First-principles data

| Crystal | Space group | System | Theory | Remark | Result |
|---|---|---|---|---|---|
| CHCCHC_ad → 2 CHC_ad on Ru(10-11) | - | - | harmonic transition-state theory on r2SCAN+rVV10//rev-vdW-DF2 | the same calculation in rev-vdW-DF2 missed its lab check on barriers | log10 of the forward rate constant in s⁻¹ at 200 °C 4.5; log10 of the forward rate constant in s⁻¹ at 300 °C 6.1; log10 of the forward rate constant in s⁻¹ at 400 °C 7.3; base-10 logarithm of the per-site reverse rate constant in s⁻¹ at 300 °C and unit coverages 1.4 |
| orthorhombic PtSi | No. 62 | freestanding [100]-oriented nanowire, 0.45 nm in diameter,, 6 atoms/cell, cell formula Pt3Si3, 300 K, I ∥ wire axis | RPBE on rescaled r2SCAN geometries | not checked against measurements; partly reconstructed from the ideal cut | G_ball (ΔEF = -0.2 eV) 0.600 G₀; G_ball (ΔEF = -0.1 eV) 0.0303 G₀; G_ball (ΔEF = +0.1 eV) 0.0224 G₀; G_ball (ΔEF = +0.2 eV) 0.524 G₀ |
| polar Pca2₁ ZrO2 containing Mg on 3.12% of cation sites together with compensating O-site vacancies on 1.56% of O sites | - | single-domain (111) epitaxial film at +3% in-plane biaxial strain, single Zr31MgO63 SQS, 1 ∥ long axis, 3 ∥ polarization defined relative to the fluorite phase | DFT (r2SCAN) | not checked against measurements; the polar phase is strongly distorted | out-of-plane d33,f of a substrate-clamped film 9.14 pm/V |
| c-[CCHCHCHCHCH]* → CHCHCHCHCCH* on Mo(111) | - | - | rev-vdW-DF2 | not checked against measurements | reaction energy for separately adsorbed reactants and products -0.45 eV |
| additional F atom in a-Ti35Al15N50 | - | in one cell, at the most stable site, with nearby atoms Al 1.82, Al 1.97, Ti 2.27 Å away, without zero-point energy | DFT (r2SCAN) | not checked against measurements; a learned potential made the glass | ΔE_sol per atom from F2(g) at the lowest-energy site -5.35 eV |
| gaseous InCl3(NHMe2)⁺ | - | doublet, in loosely held pieces, cation of: trichloro(dimethylamine)indium | ωB97X-D3(BJ) | - | zero-point energy correction 2.590 eV |
| α-Al2O3 | - | interstitial W (W_i), charge +1, spin 1/2, about Ci symmetry, nucleus: Al with 6 O at 1.83 to 1.98 Å, 3.68 Å from the atom with the most spin, mean of 2 alike | hybrid DFT (HSE06) | the isotropic part lacks core polarization | ²⁷Al Fermi contact coupling A_iso 10.3 MHz; b(²⁷Al) = (A∥ − A_iso)/2 0.85 MHz |
| aqueous equilibrium [MoO3(OH)]⁻ + C3H4O4 ⇌ [MoO2(C3H2O4)(OH)(H2O)]⁻ | - | ligand, in any protonation state: malonate | DLPNO-CCSD(T)/CBS//B3LYP-D4 plus ωB97M-V/SMD solvation with no outer waters | not checked against measurements, and ωB97M-V/SMD's mean absolute error on binding constants is 8.1 log units | common logarithm of the reaction equilibrium constant at 25 °C 0.9 |
| aqueous scission of the zirconium–oxygen bond in Zr(OH)3-OZr(OH)3 (a molecular model for ZrO2) by HF in the presence of H3O⁺ | - | 3 additional explicit water molecules, 1 M preassociated etchant, incoming ligand binds to the metal first | ωB97M-V/C-PCM//B3LYP-D4 | this method missed its lab check; the metal has fewer neighbors than in many solids, so may react far more easily than its film; the metal may hold too few waters; ωB97M-V's barriers on metals are below measured ones; forms with a further bridge, which can be much lower, were left out | overall free-energy barrier ΔG‡ (25 °C, largest climb from the reactants or any earlier minimum) 59.0 kJ/mol; base-10 logarithm of the per-bond Eyring rate in s⁻¹ at 25 °C and a pre-associated etchant concentration of 1 mol L⁻¹ 2.5 |
| gas-phase reaction ZnEt2(py) → ZnEt2 + pyridine | - | py: pyridine | PBE0-D3(BJ) | - | Zn-N bond length to the leaving ligand in the reactant 2.331 Å; Σ(Wiberg-Mayer bond orders) to the leaving ligand 0.09; compliance-based force constant of the bond that breaks 22 N/m; sum of Bader atomic charges over the leaving ligand in the reactant 0.06 e; unrelaxed electronic dissociation energy 57 kJ/mol |
| zinc-blende InP | F-43m | Au on In's site, net spin 1 μB at charge -1 and 0 μB at charge -2 | DFT (r2SCAN) | such barriers missed their lab check, and real ones can be far lower | classical electron capture barrier at charge -1 from the configuration coordinate diagram 0.10 eV; Marcus electron-capture barrier, q = -1 0.11 eV; Marcus barrier for valence-band hole capture by the -2 charge state 0.69 eV |
| monoclinic InGaZnO4 | No. 10 | In-site W (WIn), ordered cation distribution, stable (not metastable) configuration for each charge state | DD-r2SCAN | not checked against measurements | charge-state +1 relaxation volume, Fermi level pinned to the valence band edge -0.5 Å³; V_rel (q = +1, EF = CBM) 3.2 Å³ |
| gas-phase dissociative electron attachment e⁻ + InMe2(NMe2) → InMe2 + NMe2⁻ | - | - | PBE0-D3(BJ)//ωB97X-D3(BJ) | not checked against measurements | thermochemical threshold at 0 K 2.14 eV |
| removal of one chlorine atom from an isolated WCl2(NH2) molecule to leave WCl(NH2) | - | - | r2SCAN-D4//ωB97X-D3(BJ) | not checked against measurements; a ground state's spin is unsure | bond dissociation energy D_0 4.68 eV |
| bare silicon (001) surface with a 2×1 reconstruction | - | band of the bend of GeH bonded to Ge and two Si (2 modes per cell) at the reacting site after the step PH3(g) → PH2* + H* (at the two atoms of one dimer (bare Ge and bare Ge)), 2.4 nm² supercell | DFT (PBEsol) | not checked against measurements; the product may have lower forms | absolute IR intensity A per cell (E-field perpendicular to the surface) 0.2 km/mol |
| hexagonal Co | No. 194 | self-supporting film (orientation (10-10), thickness 0.64 nm), 6-atomic-layer slab, Co-terminated on both sides with an unrelaxed first interlayer spacing of 0.71 Å | DFT (PBEsol) | - | highest atom-resolved magnetic moment 1.76 μB; lowest site magnetic moment (largest moment taken as positive) 1.62 μB; summed site magnetic moments Σm_i per 6-atom cell 10.02 μB |